Calculated properties

Q: What does r2SCAN, from the Fermi surface give for Sc4Ni3Ga [R-3m]?
A: The mean plasma energy ħω_p is 4.35 eV.